ScY$_3$As$_4$ (Cmmm, orthorhombic)
functional: DFT (r2SCAN)
⟨V$_{Bader}$⟩(Y): 15.4 Å3
⟨V$_{Bader}$⟩(Sc): 11.7 Å3
⟨V$_{Bader}$⟩(As): 32.9 Å3

Ni$_6$Y$_2$La (P6/mmm, hexagonal)
functional: DFT (r2SCAN)
La 5d orbital occupancy per atom: 2.4
lanthanum 5d band centre (filled states only, Fermi level at zero): -2.63 eV
La 4f orbital occupancy per atom: 0.2
lanthanum 4f band centre (filled states only, Fermi level at zero): -1.86 eV
Y 4d orbital occupancy per atom: 2.1
yttrium 4d band centre (filled states only, Fermi level at zero): -2.50 eV

RhPdCu6 (P4/mmm)
functional: DFT (r2SCAN)
B$_0$: 177 GPa

Fe$_8$TiY$_3$ (R3m, rhombohedral)
functional: DFT (r2SCAN)
yttrium 4d density of states at the Fermi energy per eV per yttrium atom: 0.31
titanium 3d density of states at the Fermi energy per eV per titanium atom: 0.29
iron 3d density of states at the Fermi energy per eV per iron atom: 0.36